DFT results

Compound, Theory, Remark, Result
reaction Mo(Cp)* → Mo(cyclo[CCHCHCHCH])* + H* on Mo(321), r²SCAN+rVV10//rev-vdW-DF2, the same calculation in rev-vdW-DF2 missed its lab check, activation barrier from the adsorbed reactant 0.54 eV
the reaction Ti(N(CH3)2)3(Cp)* → Ti(cyclo[CCHCHCHCH])(N(CH3)2)3* + H* on N/Ti-terminated TiN(100), optB88-vdW//rev-vdW-DF2, the same calculation in rev-vdW-DF2 missed its lab check, activation barrier from the adsorbed reactant 0.78 eV; energy of the transition state relative to the gas-phase reactant -0.36 eV
"PtF4* -> PtF3* + F* on PtSi(011) with Si termination, in the b < a < c setting", RPBE//rev-vdW-DF2, further bonds break past the saddle, activation barrier from the adsorbed reactant 0.16 eV
the reaction SiCl3CH3* → SiCl2CH3* + Cl* on Si-terminated tetragonal MoSi2(112), optB88-vdW//rev-vdW-DF2, the same calculation in rev-vdW-DF2 missed its lab check, activation barrier from the adsorbed reactant 0.76 eV; energy of the transition state relative to the gas-phase reactant 0.22 eV